CaPtAl (P-62m); GGA-PBEsol; elastic constant C33: 152.1 GPa; elastic constant C44: 48.76 GPa; Poisson's ratio (Hill average): 0.323; longitudinal speed of sound in a polycrystal: 4.366 km/s; transverse speed of sound in a polycrystal: 2.233 km/s; elastic Debye temperature: 277.7 K
HfPt2Te6 (R-3); rev-vdW-DF2; elastic constant C33: 21.71 GPa; elastic constant C44: 11.56 GPa; Poisson's ratio (Hill average): 0.289